First-principles data

Formula	Symmetry	System	Theory	Result
AgMnZn	P4/nmm	(110) surface plane, t_film = 5.9 Å	LDA	work function φ 4.79 eV
AlMn₂W	Fm3̄m	(110) surface plane, t_film = 6.2 Å	LDA	mean density of states in a window of roughly ±0.2 eV centred on E_F 0.952 states/eV per atom; spin polarization near the Fermi level -28.27 %; maximum local spin moment 1.854 Bohr magnetons